First-principles data

Formula	Case	Method	Remark	Result
B1/fcc heterointerface with TiN(001) ∥ Cu(111)	bottom layer named first, 3:5 surface-cell coincidence, residual strain ≤ 1.7%, close-packed rows at 14° to those of the preceding crystal	DFT (r2SCAN)	an idealized interface	net Bader charge per area of the lower TiN 1.0 e/nm²; net Bader charge per area of the upper Cu -1.0 e/nm²
N-terminated rock-salt TiN(111) / C11b MoSi2(110) junction	bottom layer named first, 7:3 surface-cell coincidence, residual strain ≤ 0.6%, close-packed rows at 19° to those of the preceding crystal	DFT (r2SCAN)	an idealized interface	net Bader charge per area of the lower TiN -10.7 e/nm²; net Bader charge per area of the upper MoSi2 10.7 e/nm²
the N-terminated rock-salt TiN(111) / CsCl-type RuAl(110) junction	listed from the bottom up, matched at 10:6 surface cells, strained by up to 1.2%, each crystal's close-packed rows turned from the last one's by 19°	DFT (r2SCAN)	an idealized interface	net Bader charge per area of the lower TiN -7.8 e/nm²; net Bader charge per area of the upper RuAl 7.8 e/nm²